With HSE06, we obtain for ordered Mg0.25Zn0.75Se0.75Te0.25 (P3m1) a volume of 25.4 Å³ per atom. With TM, we obtain for the (100) facet of HfSbTe (Immm) (film thickness 5.8 Å) (remark: doubtful) a work function of 3.95 eV. Calculations on the (010) facet of Ag2CdGeSeTe3 (Cm) (film thickness 8.8 Å) with r²SCAN yield an ionization energy of 5.45 eV. Calculations on a neutral F vacancy (site 3 of 3) in ScInCrF6 (C2) (27-atom cell) with PBEsol yield a net spin moment of the cell of 13 μB and a largest spin moment on one atom of 3.434 μB. Calculations on Zn replacing Cu in Cs5CuO2Te (P4/mmm) (site fraction 1/4) with r²SCAN yield a substitution energy of 0.18 eV. Calculations on CaAuAl (P4/nmm) with r2SCAN+SOC yield a formation energy of -0.74 eV per atom. Calculations on Pt replacing Cu (site 1 of 2) in kesterite CZTSe (I-4) (site fraction 1/10) with HSE06 yield a calculated widest gap near the Fermi level of 0.223 eV and a calculated gap between filled and empty levels of 0.000 eV. Experiment gives undoped Cu2ZnSnSe4 (I-4) a band gap of 1.05 eV (single crystal, electrolyte electroreflectance). With r²SCAN, we obtain for Mg substituting for In in Cu4In (C2/c) (1 in 6) a lattice constant a of 6.647 Å, a lattice constant b of 12.45 Å, a lattice constant c of 4.074 Å, a mean distance from the doped site to its 13 nearest neighbours of 2.719 Å and a change in volume per atom of -0.751 %. With HSE03, we obtain for the (001) facet of VSiO3 (C2/c) (film thickness 5.0 Å) (remark: not the ground state) an electron affinity of 3.74 eV. With PET-MAD-S 1.6 (machine-learned potential), we obtain for ordered Sc0.25Ga0.5Al0.25N (Pm) an elastic Debye temperature of 620.9 K. With LAK, we obtain for Sr2BiSbO2Te3 (Cm) (remark: doubtful: it includes the strain energy of another functional's geometry) an energy of mixing from Sr2Bi2O2Te3 and Sr2Sb2O2Te3 in the C2/m structure of -0.592 meV/atom. Calculations on Si replacing Sb in PdNiSb (F-43m) (site fraction 1/8) with PBEsol yield a density of states within about 0.4 eV of the Fermi level of 0.668 states/eV per atom. With PBEsol, we obtain for ordered Mg0.5Cd0.5S (Pna21) a volume of 23.5 Å³ per atom. Calculations on Ag7InSn2 (C2/m) with HSE06 yield a volume of 19.5 Å³ per atom. Calculations on a neutral H interstitial in Nb6WIr (Amm2) (pure-element reservoirs, 32-atom supercell) with HSE06 (remark: doubtful: it includes the strain energy of another functional's geometry) yield a formation energy of -0.30 eV. With vdW-DF-cx, we obtain for Ti6TlSnC2 (Fm-3m) a density of states within about 0.4 eV of the Fermi level of 0.882 states/eV per atom, a shear modulus (Hill average) of 78.12 GPa, a Young's modulus (Hill average) of 201.0 GPa, an energy of mixing from Ti3SnC and Ti3TlC in the Pm-3m structure of -9.718 meV/atom, a Poisson's ratio (Hill average) of 0.286 and a longitudinal speed of sound in a polycrystal of 6.106 km/s. Calculations on the neutral Cu vacancy in a sheet of CuF3 (copper(III) fluoride) (periodic cell with 32 atoms) with PBEsol yield an electron affinity of 8.92 eV. Calculations on the (100) facet of ordered Mg0.5Zn0.5Se (Pna21) (film thickness 10.6 Å) with HSE06 yield an ionization energy of 6.57 eV. With HSE12s, we obtain for the neutral Al vacancy (site 1 of 2) in defect chalcopyrite HgAl2S4 (periodic cell with 35 atoms) a calculated widest gap near the Fermi level of 1.489 eV, a calculated gap between filled and empty levels of 0.227 eV, a net spin moment of the cell of 1 μB and a largest spin moment on one atom of 0.546 μB. Calculations on LaBi2Sb2 (Cmcm) with PBEsol yield a volume of 29.1 Å³ per atom. With LDA, we obtain for the (10-10) facet of MgPb3S2Se2 (R-3m) (film thickness 3.6 Å) (remark: doubtful: it includes the strain energy of another functional's geometry) a surface energy of 0.57 J/m². Calculations on a neutral As vacancy in SrScAs (P4/nmm) (48-atom cell) with HSE06 yield a density of states within about 0.4 eV of the Fermi level of 0.584 states/eV per atom. Calculations on a neutral H interstitial in NaAcFeH6 (P3m1) (pure-element reservoirs, 27-atom supercell) with HSE06 (remark: doubtful: it includes the strain energy of another functional's geometry) yield a formation energy of 1.48 eV. Calculations on Hf2V2C3 (C2/m) with HSE06 (remark: doubtful: it includes the strain energy of another functional's geometry) yield a formation energy of -0.87 eV per atom. Calculations on murdochite-type Mg6MnO8 with HSE06 yield a calculated widest gap near the Fermi level of 4.238 eV, a calculated gap between filled and empty levels of 4.238 eV and a largest spin moment on one atom of 2.798 μB. With HSE06, we obtain for Si substituting for Ge (site 1 of 3) in La2Pd3AgGe4 (C222) (1 in 12) a density of states within about 0.4 eV of the Fermi level of 0.378 states/eV per atom. Calculations on Pd4Pt4Si (Cm) with vdW-DF-C09 (remark: doubtful: it includes the strain energy of another functional's geometry) yield an energy of mixing from Pd8Si and Pt8Si in the I4/mmm structure of -17.41 meV/atom. With r²SCAN, we obtain for a (010) slab of Mn2Ag2AlS6 (slab thickness of about 10 Å, indexed in the ordered cell, S atoms nearest the surface replaced with Te) a density of states within about 0.2 eV of the Fermi level of 0.122 states/eV per atom, a spin polarisation near the Fermi level of 93.07 % and a largest spin moment on one atom of 3.155 μB. Calculations on Si substituting for Al (site 1 of 3) in PtCuAl6 (Pmmm) (1 in 24) with TM yield a density of states within about 0.4 eV of the Fermi level of 0.342 states/eV per atom. With HISS, we obtain for Sn2GeS2Se4 (C2/m) a calculated smallest direct gap of 1.354 eV. With LDA, we obtain for the (10-10) facet of Y3AsS2 (P-3m1) (film thickness 3.4 Å) (remark: doubtful) a density of states within about 0.2 eV of the Fermi level of 0.231 states/eV per atom. With optB88-vdW, we obtain for Nb4W2Mo3 (P-3m1) (remark: doubtful: the average over energy may be far from the value at the Fermi level itself, and can even change the other way) a density of states within about 0.4 eV of the Fermi level of 0.573 states/eV per atom.